## amorphous HfO2 with 6.7 OH per nm², reaction O-H* + CoCp(CO)2 → O-Co(CO)2* + CpH (CoCp(CO)2 = dicarbonyl(cyclopentadienyl)cobalt), 1.19 nm² cell, gas at 10 Pa
transition-state theory on r2SCAN+rVV10 results
remark: this method missed its lab check on sticking probabilities; one patch of a glass that a learned potential made; other bonds change too; the saddle may be that of another motion; with estimated vibrations
log10 of the frequency factor for reaction of the adsorbed molecule in s⁻¹ at 250 °C: 13.1
decadic logarithm of the rate coefficient in s⁻¹ for reaction out of the adsorbed state at 250 °C: -5.8